4H-carborundum, Zn_i center, 4H polytype, +2 charge state, defect concentration 1×10²⁰ cm⁻³, free-carrier scattering neglected, RTA at 300 K / HSE06 (partly with r²SCAN force constants) + T-matrix and Boltzmann transport (remark: the same calculation in r2SCAN missed its lab check on dopants that give free carriers; the defect's scattering is probably a little low) / frequency below which phonons contribute 50% of κ_L: 2.4 THz / phonon mean free path at 50% cumulative thermal conductivity: 1800 nm
gallium(III) nitride, Nb_Ga center, charge state +2, free-carrier scattering neglected, defect concentration 1 × 10²⁰ cm⁻³, T = 300 K, RTA / r²SCAN + T-matrix and Boltzmann transport (remark: this method missed its lab check on dopants that give free carriers; the defect's scattering is probably a little low) / frequency below which phonons contribute 50% of κ_L: 2.5 THz / phonon mean free path at 50% cumulative thermal conductivity: 640 nm